Calculated properties

Task: estimate the ωB97M-V//r2SCAN+rVV10 result for TiBr4 adsorbed on a full inhibitor layer of (dimethylamino)trimethylsilane (bound by SiMe3(NMe2) + H* → SiC3H9* + C2H7N; 2.8 per nm²), less one molecule per cell, on non-crystalline SiO₂ with 4.1 surface OH groups per square nanometer (1.45 nm² cell) (remark: not checked against measurements; one patch of a glass that a learned potential made; the slab has a lower form).
Answer: molecular ΔE_ads (negative for binding) -0.59 eV

Q: What does transition-state theory on optB88-vdW//r2SCAN+rVV10 give for Mo(CO)6 adsorbed on a full inhibitor layer of trimethoxy(propyl)silane (bound by Si(nPr)(OMe)3 → SiC5H13O2* + CH3O*; 1.7 per nm²), less one molecule per cell, on bare (100) face of TiN (1.78 nm² cell, gas at 10 Pa) (remark: not checked against measurements; the adsorbed precursor has a lower state, perhaps behind a barrier; with estimated vibrations)?
A: The log10 of the equilibrium fractional coverage by the intact molecule at 250 °C, ignoring reactions is -3.6.

Task: estimate the rev-vdW-DF2//r2SCAN+rVV10 result for H2 adsorbed on a full inhibitor layer of diethyl sulfide (bound by Et2S → C2H5S* + C2H5*; 2.5 per nm²) on Ru(0001) (clean surface) (1.57 nm² cell) (remark: r2SCAN+rVV10 missed its lab check on layers' densities and losses; a bond of the adsorbed molecule is much longer than in the gas; the reference surface relaxed to a lower form).
Answer: molecular ΔE_ads (negative for binding) -0.40 eV

Task: estimate the r2SCAN+rVV10 result for the reaction Hf(NEtMe)4 → Hf(NEtMe)3* + NEtMe* (with further changes of bonds; Hf(NEtMe)4 = tetrakis(ethylmethylamido)hafnium) on OH-terminated monoclinic HfO₂(1̄11) (2.3 terminal and 2.3 bridging OH nm⁻²) (1.31 nm² cell) (remark: not checked against measurements; other bonds change too).
Answer: ΔE_rxn (separated reactants → adsorbed products, surface annealed) -3.26 eV

Q: What does transition-state theory on optB88-vdW//r2SCAN+rVV10 give for the reaction Y(MeCp)3 → C18H20Y* + H* (by C-H scission; Y(MeCp)3 = tris(methylcyclopentadienyl)yttrium) on W(110) (clean surface) (1.13 nm² cell, gas at 10 Pa) (remark: r2SCAN+rVV10 missed its lab check on sticking probabilities; crowded by its periodic images; the adsorbed molecule has a nearly broken bond)?
A: The base-10 logarithm of the per-site net rate in s⁻¹ at 150 °C, assuming no competing reactions is 4.2, the base-10 logarithm of the per-site net rate in s⁻¹ at 250 °C, assuming no competing reactions is 4.1, the base-10 logarithm of the per-site net rate in s⁻¹ at 350 °C, assuming no competing reactions is 4.1 and the base-10 logarithm of the per-site net rate in s⁻¹ at 450 °C, assuming no competing reactions is 4.0.

Q: What does transition-state theory on optB88-vdW//r2SCAN+rVV10 give for the reaction MoCl5 → MoCl4* + Cl* at a full inhibitor layer of phenylphosphonic acid (bound by PhPO3H2 + OH* → PC6H6O3* + H2O; 3.6 per nm²), less one molecule per cell, on non-crystalline Al₂O₃ with 7.2 surface OH groups per square nanometer (1.11 nm² cell, gas at 10 Pa) (remark: not checked against measurements; an unconfirmed saddle; one patch of a glass that a learned potential made; the product can fall back, so it assumes a further step that takes 1 s; the reference layer relaxed to a lower form; the slab has a lower form; with estimated vibrations)?
A: The base-10 logarithm of the per-site net rate in s⁻¹ at 250 °C, assuming no competing reactions is -21.9, the base-10 logarithm of the per-site net rate in s⁻¹ at 400 °C, assuming no competing reactions is -20.1 and the base-10 logarithm of the per-site net rate in s⁻¹ at 550 °C, assuming no competing reactions is -19.0.

Q: What does transition-state theory on HSE06-D3(BJ)//r2SCAN+rVV10 give for the reaction MoCl5 → MoCl4* + Cl* at a full inhibitor layer of aniline (bound by aniline + OH* → C6H6N* + H2O; 4.9 per nm²), less one molecule per cell, on ZnO(0001) (wurtzite, hydroxylated, bridging OH 5.6/nm²) (1.44 nm² cell, gas at 10 Pa) (remark: not checked against measurements; from a constrained structure, not a true saddle; in the adsorbed product the ligand only bridges to the surface; its electronic state is in doubt; other bonds change too; the adsorbed precursor is ionized, so this holds only at about one per cell; the inhibitors move aside, over an unknown barrier; the polar slab has an unscreened field; the product can fall back, so it assumes a further step that takes 1 s; the top may be a constrained point on the way into the layer; the top of the way in, as none of the reaction's own was located; with estimated vibrations)?
A: The base-10 logarithm of the per-site net rate in s⁻¹ at 250 °C, assuming no competing reactions is 0.5, the base-10 logarithm of the per-site net rate in s⁻¹ at 400 °C, assuming no competing reactions is -2.9 and the base-10 logarithm of the per-site net rate in s⁻¹ at 550 °C, assuming no competing reactions is -5.1.

Task: estimate the transition-state theory on optB88-vdW//r2SCAN+rVV10 result for the reaction O-H* + HfCl4 → O-HfCl3* + HCl on hydroxylated rutile SnO₂(110), with 4.7 terminal OH and 4.7 bridging OH per nm² (1.29 nm² cell, gas at 10 Pa) (remark: not checked against measurements; sensitive to the slab's thickness).
Answer: E_A (Arrhenius) for volatile product desorption at 250 °C 0.36 eV and decadic logarithm of the rate constant for release of the gaseous product from the surface in s⁻¹ at 250 °C 12.0

Q: What does transition-state theory on HSE06-D3(BJ)//r2SCAN+rVV10 give for the reaction Co(C5H5)* + H2 → CoH* + CpH on Cu2O(100) with 5.6 bridging OH per nm² (a model of copper's native oxide), carrying the product of O-H* + CoCp2 → O-Co(C5H5)* + CpH (1.43 nm² cell, gas at 10 Pa) (remark: not checked against measurements; a bond of the adsorbed molecule is much longer than in the gas; a spin crossing wasn't calculated; its electronic state is in doubt; the precursor's own reaction is doubtful)?
A: The base-10 logarithm of the per-site net rate in s⁻¹ at 150 °C, assuming no competing reactions is -15.7, the base-10 logarithm of the per-site net rate in s⁻¹ at 250 °C, assuming no competing reactions is -11.4, the base-10 logarithm of the per-site net rate in s⁻¹ at 350 °C, assuming no competing reactions is -8.7 and the base-10 logarithm of the per-site net rate in s⁻¹ at 450 °C, assuming no competing reactions is -7.0.

Task: estimate the rev-vdW-DF2//r2SCAN+rVV10 result for the reaction MoO2Cl2 → MoO2Cl* + Cl* at a full inhibitor layer of 1,3-diisopropylimidazol-2-ylidene (bound by IiPr → C9H15N2* + ½ H2; 2.0 per nm²), less one molecule per cell, on Mo(110) (clean surface) (1.54 nm² cell) (remark: not checked against measurements).
Answer: final-state energy with products adsorbed, relative to reactants at infinite separation -4.82 eV

Task: estimate the r2SCAN+rVV10 result for the reaction Ru(EtCp)2 → C14H17Ru* + H* (by C-H scission; Ru(EtCp)2 = bis(ethylcyclopentadienyl)ruthenium) on amorphous RuO₂ film on Ru(0001) bearing 3.8 OH/nm² (model of the native oxide on Ru) (1.57 nm² cell) (remark: not checked against measurements; one patch of a glass that a learned potential made).
Answer: final-state energy with products adsorbed, relative to reactants at infinite separation -1.95 eV

Q: What does transition-state theory on rev-vdW-DF2//r2SCAN+rVV10 give for the reaction Ru(tmm)(CO)3 → Ru(tmm)(CO)2* + CO (Ru(tmm)(CO)3 = tricarbonyl(trimethylenemethane)ruthenium) at a full inhibitor layer of (dimethylamino)trimethylsilane (bound by SiMe3(NMe2) + H* → SiC3H9* + C2H7N; 3.4 per nm²) on (2×1)-reconstructed Si(100) with each dimer capped by one OH and one H (OH groups all on the same side of the row) (1.18 nm² cell, gas at 10 Pa) (remark: not checked against measurements; a surface atom is drawn up, over an unknown barrier; from a constrained structure, not a true saddle; its electronic state is in doubt; other bonds change too; the final products' energy is unknown; with estimated vibrations)?
A: The base-10 logarithm of the per-site net rate in s⁻¹ at 150 °C, assuming no competing reactions is -59.6, the base-10 logarithm of the per-site net rate in s⁻¹ at 250 °C, assuming no competing reactions is -48.3 and the base-10 logarithm of the per-site net rate in s⁻¹ at 350 °C, assuming no competing reactions is -40.6.